DFT results

| crystal | system | method | result |
|---|---|---|---|
| the transition state of the gas-phase protolysis Ta(NH2)2Cl3 + NH3 → Ta(NH2)3Cl2 + HCl | singlet path | ωB97X-D3(BJ) | forming H–Cl bond length 1.45 angstrom; Mayer bond order between the bond-forming H and Cl atoms 0.66 |
| the transition state of the gas-phase protolysis ZrCl2I2 + HI → ZrClI3 + HCl | singlet path | ωB97X-D3(BJ) | forming H–Cl bond length 1.60 angstrom; Mayer bond order between the bond-forming H and Cl atoms 0.39 |
| gas-phase formation of NiH2 and HCl from NiHCl and H2 by protonolysis | - | ωB97X-D3(BJ) | new H–Cl bond length in the second product 1.28 angstrom; Mayer bond order (MBO) of the newly formed H–Cl bond in the second product 0.99 |